Computed values

At the r2SCAN level, alpha-Ti₃SiC₂ shows a lattice constant a of 3.068 Å and a lattice constant c of 17.676 Å. In experiments on it, a = 3.07, c = 17.67 Å.